Formula	Space group	Case	Functional	Remark	Lowest eigenvalue of the elastic dipole tensor in charge state +2, with the Fermi level at the VBM (positive for lattice expansion) [eV]	Intermediate principal value of the force dipole tensor (elastic dipole, positive for dilation of the crystal) in the +2 charge state, E_F at the valence band top [eV]	Largest elastic dipole eigenvalue at charge +2, Fermi energy at the valence-band maximum (positive if the lattice expands) [eV]
bixbyite In2O3	Ia-3	Ga on In's site next to Mo on In's site, in its lowest form at each charge	DFT (r2SCAN)	the supercell may bias an open shell's anisotropy; not checked against measurements	-12.4	-11.2	-8.2